{"formula": "Σ9(221) coincidence-site-lattice boundary in iridium hosting silicon in interstitial cavity no. 1", "xc": "r2SCAN", "segregation energy per defect [eV]": -0.86, "boundary energy [J/m²]": 0.65, "excess volume [Å]": 0.710, "specific resistance [fΩ m²]": 0.688}
{"formula": "a Σ11(113) grain boundary in Cu with C in hole 1, in a 3-fold cell", "xc": "r2SCAN (VASP, on a learned potential's structure, coarse mesh)", "segregation energy per defect [eV]": -0.64}
{"formula": "Σ5(210) grain boundary in iridium with boron segregated to interstitial site 1", "xc": "r2SCAN", "segregation energy per defect [eV]": -1.74, "boundary energy [J/m²]": -0.0600, "excess volume [Å]": 0.567, "specific resistance [fΩ m²]": 0.488}
{"formula": "C-doped Mo Σ17(530) grain boundary (spacious substitutional site)", "xc": "r2SCAN", "segregation energy per defect [eV]": -2.18, "boundary energy [J/m²]": 0.86, "excess volume [Å]": 0.375, "specific resistance [fΩ m²]": 0.823}